Calculated properties

According to hybrid DFT (HSE06), Sr2Pd2SbAs [C2/m] (remark: doubtful) has a DOS near EF (about ±0.4 eV) of 0.413 states/eV per atom.